FeAs [Pnma], on the lattice of FeP
functional: PBEsol
computed bandgap energy: 0.00 eV